Simulation summary

crystal & symmetry & method & result \\
\hline
orthorhombic PdRh$_{6}$Hf$_{5}$ & Immm, #71 & r²SCAN & free-carrier plasma energy without interband screening 3.52 eV; minimum unscreened plasma energy over polarizations 2.91 eV; position of the lowest plasmon resonance 11.58 eV; α$_{s}$ (opaque sample) 47 %; visible light transmittance of a 10 nm film 29 %; hyperbolic window width 0.00 eV \\
Ca2Pt4Si3Sb & P-4m2 & r²SCAN & magnitude of e²qQ/h at the Sb site 232 MHz; maximum antimony nuclear quadrupole resonance (NQR) frequency 69.6 MHz \\
DyIrSi & Pnma & r²SCAN & G 78.4 GPa; modulus of elasticity in tension 201 GPa; ν 0.28; mass density 11.9 g/cm³; B 155 GPa; universal anisotropy index A^U 0.74 \\
Ta4NbMo5 & P4/mmm & r²SCAN & perceptual lightness L* 77; CIE a* 3; yellowness (b*) 1; metric chroma C*$_{ab}$ 3 \\